Computed values

Q: What does r2SCAN give for NaSe (Amm2)?
A: The ΔEf is -0.98 eV/atom.
Measurements on NaSe (P-62m) find a formation enthalpy of -194.2 kJ/mol.

Q: What does r2SCAN give for SrPt2As2 (P2_1/c)?
A: The calculated band gap is 0.00 eV.
As measured, SrPt2As2 (CaBe2Ge2 type, P4/nmm) has a band gap of 0 eV (a metal, no gap).

Q: What does r²SCAN+rVV10 give for UOCl4 (I4/m)?
A: The mass density is 4.17 g cm⁻³, the decomposition energy (negative if stable) is 25 meV/atom and the cohesive energy (E_coh) is 4.46 eV/atom.

Q: What does r2SCAN give for RbNa3Pt2C4 (P2_1/m)?
A: The calculated band gap is 0.59 eV.

Task: estimate the r²SCAN+rVV10 result for KBOS (Cmc2_1).
Answer: volume per atom 19.9 A^3/atom

Task: estimate the PBE result for Gd3CuS5 (Cmc2_1).
Answer: net spin moment 0.78 Bohr magnetons per atom

Task: estimate the PBE result for Rb2Pb2S3 (C2/c).
Answer: volume per atom 42.1 A^3/atom

Q: What does r²SCAN+U+rVV10 give for MnNbCl6 (C2/c)?
A: The ΔEf is -1.53 eV/atom.